First-principles data

Q: What does PET-OMat-S (machine-learned potential) give for Sb substituting for Ge in SiGeN2O (P21) (1 in 6)?
A: The substitution energy is 3.01 eV.

Q: What does LAK give for V substituting for Hf (site 1 of 2) in Hf2Si3C5 (Cm) (1 in 6) (remark: doubtful: it includes the strain energy of another functional's geometry)?
A: The substitution energy is 0.58 eV.

Task: estimate the PBE result for Si substituting for Al in ScAlN2 (R-3m) (1 in 8) (remark: doubtful).
Answer: substitution energy 1.48 eV

Q: What does optB88-vdW give for Sb substituting for Sn in ZrSnSe4 (P2/m) (under -3% of biaxial strain in the (100) plane ({0001} on the underlying hexagonal axes), 1 in 4) (remark: doubtful: it includes the strain energy of another functional's geometry)?
A: The substitution energy is 0.39 eV.

Task: estimate the MACE-MPA-0 (machine-learned potential) result for tin substituting for bismuth in rhombohedral perovskite BiAlO3 (on 1 of 8 sublattice sites).
Answer: substitution energy 0.49 eV

Task: estimate the revPBE result for cadmium substituting for antimony in Ag3SbSe3 (R3c, No. 161) (on 1 of 4 sublattice sites) (remark: doubtful: it includes the strain energy of another functional's geometry).
Answer: substitution energy 0.09 eV

Q: What does PBEsol give for sulfur substituting for phosphorus (site 2 of 2) in TiP-type HfP (on 1 of 16 sublattice sites)?
A: The substitution energy is -0.11 eV.

Task: estimate the PBE result for cadmium substituting for yttrium in In2YAlN4 (Pm, No. 6) (on 1 of 4 sublattice sites) (remark: doubtful: it includes the strain energy of another functional's geometry).
Answer: substitution energy 5.02 eV